DFT results

A Mo atom (in F5Mo; bonded to 5 F, and to N of the surface) of the adsorbed product of the step N-H* + MoF6 → N-MoF5* + HF on (0001)-oriented β-Si3N4 with surface concentrations of 6.0 × 10¹⁴ NH2/cm² and 6.0 × 10¹⁴ NH/cm² (0.67 nm⁻² coverage) was studied in PBEsol ΔSCF on r2SCAN+rVV10 geometries (remark: its lab check passed, but had no case like this; its calibration, in a metal, may not carry over; the product may have lower forms; less sure, as electrons probably drifted into a level that the hole pulls down; functionals disagree widely; less sure for a transition metal in a compound), where its molybdenum 3d5/2 ionisation energy referred to the adsorbate-free surface's vacuum level after calibration against a single measured line equals 235.85 eV. The etch step (*NH)(*O)SiF2 + H2O(g) → (*NH)SiF2(OH) + *OH (H2O breaking the Si-O back bond; once the site has reacted with 1 HF) on amorphous Si2N2O surface with 1.7 NH2/nm², 3.4 OH/nm² and 3.4 NH/nm² (at the Si that starts bonded to F at 1.58, F at 1.60, O at 1.62 and N at 1.68 Å, whose 1.62 Å bond breaks, 1.18 nm² cell) was studied in transition-state theory on rev-vdW-DF2//r2SCAN+rVV10 (remark: r2SCAN+rVV10 missed its lab check on barriers; a higher saddle may lie on the way; its edge-sharing tetrahedra may be unusually reactive; one patch of a glass that a learned potential made; one site of one small amorphous model; the surface is metastable, as it has a lower form), where its log10 of the reaction rate per free site in s⁻¹ from the gas phase at 1 Torr and 25 °C equals -15.5, its log10 of the reaction rate per free site in s⁻¹ from the gas phase at 1 Torr and 250 °C equals -8.2, its log10 of the reaction rate per free site in s⁻¹ from the gas phase at 1 Torr and 600 °C equals -4.2, its log₁₀ of the surface reaction rate constant k (s⁻¹) from the adsorbed state at 25 °C equals -11.8, its log₁₀ of the surface reaction rate constant k (s⁻¹) from the adsorbed state at 250 °C equals -1.7 and its log₁₀ of the surface reaction rate constant k (s⁻¹) from the adsorbed state at 600 °C equals 3.7.